Computed values

When the NiSi(111) slab with one Pt atom substituted at the Si site 4.9 Å below its Ni/Si-terminated surface (axis convention b < a < c) is calculated with rev-vdW-DF2, the height of the platinum atom over the uppermost atoms of the pristine surface is -4.71 Å, the distance of Pt from the ideal lattice position is 0.26 Å, the nearest-neighbor Pt–Si distance is 2.45 Å, the nearest-neighbor Pt–Ni distance is 2.54 Å, the partial charge on Pt from Bader analysis is -0.72 e and the maximum displacement of the host atoms is 0.48 Å.